LAK on r2SCAN geometries predicts that an O atom (bonded to 1 In, 2 Ga and 1 Zn; to 1 In and 2 Ga without the defect; 3.10 Å from the defect) at an O vacancy holding one H (charge -1; as H on metal; the missing O was bonded to 1 In and 2 Ga; nearest metals Ga at 1.5 Å, Zn at 1.6 Å, Zn at 2.3 Å, Ga at 2.5 Å and Ga at 3.0 Å) in non-crystalline InGaZnO4 (remark: such values missed their lab check; a learned potential made the glass; metals trap two of the electrons, and in HSE06 such forms are almost never as stable as charge +1) has a quadrupole coupling C_Q of ¹⁷O of 3.19 MHz.